Simulation summary

HSE06 run on monoclinic HfO₂ (space group P2₁/c), (Sc(Hf) + Ta(Hf)) complex, charge -1, spin 1/2, about C1 symmetry, nucleus: Sc with 7 O at 2.06 to 2.34 Å, part of the defect, 3.25 Å from the atom with the most spin (remark: not checked against measurements) finished: nuclear quadrupole coupling constant of ⁴⁵Sc = -8.39 MHz, asymmetry parameter η = 0.74